Simulation summary

rev-vdW-DF2 gives the band of the rock of CH3 bonded to N (the 2nd highest in wavenumber of 4 such; one mode per cell) at the reacting site after the step SiMe3(NMe2) → SiMe3* + NMe2* on uncovered (111) face of aluminum (1.1 nm² surface cell) (remark: such values missed their lab check in r2SCAN+rVV10; the product may have lower forms) a harmonic vibrational frequency of 1103 cm⁻¹.

r2SCAN predicts that Li on Zr's site in amorphous Ni50Zr50 (mean over sites) (remark: a learned potential made the glass) has a net atomic charge of Li from Bader analysis of 0.83 e, a QTAIM atomic volume of Li of 3.3 Å3, an atomic magnetic moment of Li of 0 μB and a shortest Li–X distance (X = any atom) of 2.51 angstrom.

PBEsol at r2SCAN's lattice predicts that N on P's site next to interstitial H in zinc-blende InP (F-43m) (charge 0, C3v symmetry, local vibrational mode: the 2nd highest of 4, a bend or wag of H across its bond to N, 2-fold degenerate) has a harmonic vibrational frequency (64-site supercell, single k-point) of 833 cm⁻¹.

PBEsol on HSE06 geometries gives Ga on Hf's site next to Ta on Hf's site in HfZrO4 (Pc) (polar orthorhombic phase, Hf and Zr in alternate (001) planes, charge -1, spin 1/2, about C1 symmetry, nucleus: Ga with 6 O at 1.94 to 2.24 Å, part of the defect, 3.69 Å from the atom with the most spin) a nuclear quadrupole coupling constant (NQCC) of gallium-69 of 8.60 MHz and a Voronoi spin population of the atom of 0.002 electrons.